Q: What does r2SCAN+U give for rhombohedral AlV(BO₃)₂ (R-3, rhombohedral)?
A: The D_calc is 3.84 g/cm^3 and the E_hull (compound itself excluded from the hull) is 0 meV atom⁻¹.

Task: estimate the r2SCAN+D4 result for rhombohedral AlSiS (R-3m, rhombohedral).
Answer: D_calc 2.25 g/cm^3 and E_hull (compound itself excluded from the hull) 23 meV atom⁻¹